First-principles data

We ran r²SCAN on MgCrN₂ (R3̄m, #166) and found that its energy of the chalcopyrite polymorph relative to this structure is 54 meV atom⁻¹.
When CaSnN2 (R-3m) is calculated with r²SCAN, the energy of the chalcopyrite polymorph relative to this structure is 48 meV atom⁻¹.